Crystal; Symmetry; Functional; Result
ScMn2Ba3O9; P-3m1, No. 164; r²SCAN+U; states at the Fermi level 0.30 per eV per atom
Ni8As2P; C2/m, No. 12; r2SCAN meta-GGA; volume 11.4 Å³ per atom
Ba2Mg2P3; C2/m; r²SCAN with spin–orbit coupling; "valence spin splitting 0.00 meV; valence spin splitting coefficient α 0.00 eV Å; conduction spin splitting 0.00 meV; conduction spin splitting coefficient α 0.00 eV Å"
Ti5Ba2O9; Pmm2, No. 25; r²SCAN+U; mean electron mass 1.00 electron masses